DFT results

According to r2SCAN shifted to the HSE06 gap, Cu2LiSbS4 (I-42m) has a theoretical absorption onset relative to the band gap of 0.02 eV, a direct absorption onset at α = 10 μm⁻¹ of 1.80 eV, an absorption coefficient at 589 nm from direct transitions of 22 per μm and a η_max of an ideal 0.5 μm thick solar cell (direct transitions only) of 32.3 %. At the r2SCAN+rVV10 shifted to the HSE06 gap level, AuKCsSb (P21/m) shows a theoretical absorption onset relative to the band gap of 0.73 eV, a direct absorption onset at α = 10 μm⁻¹ of 2.42 eV, an absorption coefficient at 589 nm from direct transitions of 3.1 per μm and a η_max of an ideal 0.5 μm thick solar cell (direct transitions only) of 19.8 %. According to r2SCAN+rVV10 shifted to the HSE06 gap, UBi2Na3Se6 (C2/m) has a theoretical absorption onset relative to the band gap of 0.27 eV, a direct absorption onset at α = 10 μm⁻¹ of 3.59 eV, an absorption coefficient at 589 nm from direct transitions of 8.1 per μm and a η_max of an ideal 0.5 μm thick solar cell (direct transitions only) of 26.6 %. At the r2SCAN shifted to the HSE06 gap level, NpBi2TlO8 (C2/m) shows a theoretical absorption onset relative to the band gap of 0.63 eV, a direct absorption onset at α = 10 μm⁻¹ of 2.16 eV, an absorption coefficient at 589 nm from direct transitions of 0.53 per μm and a η_max of an ideal 0.5 μm thick solar cell (direct transitions only) of 16.7 %. According to r2SCAN shifted to the HSE06 gap, PaErN2Se (I4mm) (remark: 4f levels left out) has a theoretical absorption onset relative to the band gap of 0.11 eV, a direct absorption onset at α = 10 μm⁻¹ of 2.96 eV, an absorption coefficient at 589 nm from direct transitions of 0.00 per μm and a η_max of an ideal 0.5 μm thick solar cell (direct transitions only) of 8.8 %. According to r2SCAN+rVV10 shifted to the HSE06 gap, K2TlVSe4 (I-42m) has a theoretical absorption onset relative to the band gap of 0.06 eV, a direct absorption onset at α = 10 μm⁻¹ of 2.48 eV, an absorption coefficient at 589 nm from direct transitions of 0.00 per μm and a η_max of an ideal 0.5 μm thick solar cell (direct transitions only) of 18.1 %. According to r2SCAN shifted to the HSE06 gap, Ac6CmO12 (R-3) has a theoretical absorption onset relative to the band gap of 0.08 eV, a direct absorption onset at α = 10 μm⁻¹ of 2.55 eV, an absorption coefficient at 589 nm from direct transitions of 4.7 per μm and a η_max of an ideal 0.5 μm thick solar cell (direct transitions only) of 27.1 %. At the r2SCAN shifted to the HSE06 gap level, NaPbTaO5 (C2/c) shows a theoretical absorption onset relative to the band gap of 0.32 eV, a direct absorption onset at α = 10 μm⁻¹ of 3.51 eV, an absorption coefficient at 589 nm from direct transitions of 0.00 per μm and a η_max of an ideal 0.5 μm thick solar cell (direct transitions only) of 5.4 %. According to r2SCAN+rVV10 shifted to the HSE06 gap, AgSCl (Cm) has a theoretical absorption onset relative to the band gap of 0.63 eV, a direct absorption onset at α = 10 μm⁻¹ of 1.28 eV, an absorption coefficient at 589 nm from direct transitions of 55 per μm and a η_max of an ideal 0.5 μm thick solar cell (direct transitions only) of 10.4 %. According to r2SCAN+rVV10 shifted to the HSE06 gap, GaPCl (R-3m) has a theoretical absorption onset relative to the band gap of 1.24 eV, a direct absorption onset at α = 10 μm⁻¹ of 3.78 eV, an absorption coefficient at 589 nm from direct transitions of 0.19 per μm and a η_max of an ideal 0.5 μm thick solar cell (direct transitions only) of 6.9 %. According to r2SCAN+rVV10 shifted to the HSE06 gap, CuAsO2 (P-1) has a theoretical absorption onset relative to the band gap of 0.82 eV, a direct absorption onset at α = 10 μm⁻¹ of 3.36 eV, an absorption coefficient at 589 nm from direct transitions of 0.00 per μm and a η_max of an ideal 0.5 μm thick solar cell (direct transitions only) of 5.0 %. According to r2SCAN shifted to the HSE06 gap, IrTlNaF6 (P-31c) has a theoretical absorption onset relative to the band gap of 0.04 eV, a direct absorption onset at α = 10 μm⁻¹ of 5.78 eV, an absorption coefficient at 589 nm from direct transitions of 5.4 per μm and a η_max of an ideal 0.5 μm thick solar cell (direct transitions only) of 8.5 %.